Computed values

crystal; space group; case; method; remark; result
orthorhombic MgZn2O3; Cmc21, orthorhombic; N-for-O substitution (NO) (site 2 of 3), N doping level: 16.7%; r2SCAN; doubtful; "net spin magnetization integrated over the cell 1 μB; largest local spin magnetic moment μ_spin 0.537 μB"
Na3As-type trilithium phosphide; -; Ge-for-P substitution (GeP), 5.56% Ge doping, +2% biaxial strain in the (0001) plane; optB88-vdW; doubtful: the moment doesn't fit the electron count, so bands are partly filled on this k-mesh; "net spin magnetization integrated over the cell 0.747 μB; largest local spin magnetic moment μ_spin 0.249 μB"
trigonal GaB2As3; P3m1, trigonal; C-for-B substitution (CB) (site 1 of 2), 1 in every 8 substituted; PBE0; doubtful; "net spin magnetization integrated over the cell 0.500 μB; largest local spin magnetic moment μ_spin 0.108 μB"
rhombohedral YTiAl2O6; R3, rhombohedral; Pb-for-Al substitution (PbAl) (site 1 of 2), Pb doping level: 25%; B3LYP; -; net spin magnetization integrated over the cell 1 μB
rhombohedral SbFeO3; R3m, rhombohedral; neutral Sb monovacancy (VSb), supercell size: 30 atoms; LDA; -; "net spin magnetization integrated over the cell 1 μB; largest local spin magnetic moment μ_spin 3.841 μB"
diantimony triselenide; -; I-for-Se substitution (ISe) (site 1 of 3) in a sheet, I doping level: 5.56%; WC; -; "net spin magnetization integrated over the cell 1 μB; largest local spin magnetic moment μ_spin 0.565 μB"
ScGe2SbTe5; P3m1; In substituting for Ge (site 2 of 2), 1 in 8; rev-vdW-DF2; doubtful; "net spin magnetization integrated over the cell 0.143 μB; largest local spin magnetic moment μ_spin 0.019 μB"
orthorhombic GeSnO4; Cmmm, orthorhombic; neutral Ge monovacancy (VGe), supercell size: 24 atoms; AM05; -; "net spin magnetization integrated over the cell 4 μB; largest local spin magnetic moment μ_spin 0.482 μB"
monoclinic HfSiN2O; P21, monoclinic; In-for-Si substitution (InSi), 1 in every 6 substituted; r2SCAN; -; "net spin magnetization integrated over the cell 1 μB; largest local spin magnetic moment μ_spin 0.495 μB"
orthorhombic Mo3WS8; Imm2, orthorhombic; Sb-for-Mo substitution (SbMo) (site 2 of 2), 1 in every 6 substituted; r2SCAN+D3(BJ)-ATM; doubtful; "net spin magnetization integrated over the cell 0.092 μB; largest local spin magnetic moment μ_spin 0.021 μB"
tetragonal BaSrHfZrO6; P4/mmm, tetragonal; La-for-Zr substitution (LaZr), 1 in every 4 substituted; WC; doubtful: the moment doesn't fit the electron count, so bands are partly filled on this k-mesh; "net spin magnetization integrated over the cell 0.556 μB; largest local spin magnetic moment μ_spin 0.091 μB"
trigonal elemental selenium; P3121, trigonal; substitutional Cl dopant (ClSe), Cl doping level: 3.7%; PBE+D3(BJ); doubtful; "net spin magnetization integrated over the cell 0.174 μB; largest local spin magnetic moment μ_spin 0.022 μB"
monoclinic Mg2GeSiN4; P21, monoclinic; neutral Ge monovacancy (VGe), supercell size: 32 atoms; mBJ; doubtful; "net spin magnetization integrated over the cell 2 μB; largest local spin magnetic moment μ_spin 0.579 μB"
orthorhombic Al4P3As; Amm2, orthorhombic; Hg-for-Al substitution (HgAl) (next to 1 As and 3 P), 1 in every 16 substituted; B3LYP; doubtful; "net spin magnetization integrated over the cell 0.003 μB; largest local spin magnetic moment μ_spin 0.001 μB"
WMoTe4; P-6m2; P substituting for Te (next to 3 W), 1 in 16; rev-vdW-DF2; doubtful: the moment doesn't fit the electron count, so bands are partly filled on this k-mesh; "net spin magnetization integrated over the cell 0.733 μB; largest local spin magnetic moment μ_spin 0.093 μB"
trigonal MgCdS2; P3m1, trigonal; neutral Mg monovacancy (VMg), supercell size: 36 atoms; PBEsol; -; "net spin magnetization integrated over the cell 1.973 μB; largest local spin magnetic moment μ_spin 0.341 μB"